We ran transition-state theory on HSE06-D3(BJ)//r2SCAN+rVV10 on the reaction O-H* + SiMe(OMe)3 → O-SiMe(OMe)2* + MeOH (first ligand exchange) on amorphous SiO2 with a surface OH density of 4.1 nm⁻² (1.45 nm² cell) (remark: r2SCAN+rVV10 missed its lab check on barriers; one patch of a glass that a learned potential made) and found that its log10(k/s⁻¹) from the adsorbed state at 100 °C is -5.3, its log10(k/s⁻¹) from the adsorbed state at 200 °C is -1.7, its log10(k/s⁻¹) from the adsorbed state at 300 °C is 0.7 and its log10(k/s⁻¹) from the adsorbed state at 400 °C is 2.4.